First-principles data

r2SCAN meta-GGA predicts that a (112̄2)-oriented RuB surface (No. 187) has a workfunction of 4.37 eV.
r2SCAN meta-GGA gives Li₂TeO₄ (No. 91) a clamped-ion permittivity ε_∞ computed with the r2SCAN functional of 3.16.
As measured, La2O3 (C-form, Ia-3) has an optical gap of 5.6 eV (film, onset of strong absorption, UV absorption edge). HSE06 hybrid DFT gives La₂O₃ (No. 167) a calculated smallest direct band-gap energy E_g,dir of 5.49 eV.
HSE06+D3 gives RuPtP₈F₂₄ (No. 38) a volume of 16.7 A^3/atom.
an independent-particle absorption spectrum (r2SCAN+U, shifted to HSE06's gap) gives Mo₇WY₈O₂₄ (No. 1) (gap: HSE06, wavelength: 589, thickness: 500) a calculated optical absorption edge minus bandgap of 0.32 eV, a refractive index at a wavelength of 589 nm of 2.42 and a double refraction for 589 nm light of 0.122.
r2SCAN+rVV10 gives SrRb₄Cl₆ (No. 167) a density of 2.94 g cm⁻³, a decomposition energy ΔE_d (compound minus competing phases) of 18 meV atom⁻¹ and a cohesive energy of the solid of 3.64 eV atom⁻¹.
r2SCAN meta-GGA gives Pd25Ge9 (P-3) a volume of 14.9 A^3/atom.
r2SCAN meta-GGA gives LiVO₈P₂ (No. 14) a G-modulus of 20 GPa and an E-modulus of 46 GPa.